First-principles data

Cd-substituted m-phase HfO2 (P21/c) with a Cd cation fraction of 6.25% and a compensating O-vacancy fraction of 3.12%, zero stress, one Hf30Cd2O62 special quasirandom structure (SQS) by r2SCAN+rVV10 -> average Bader charge per Cd atom 1.33 e, average Bader charge per Hf atom 2.72 e, average Bader charge per O atom -1.36 e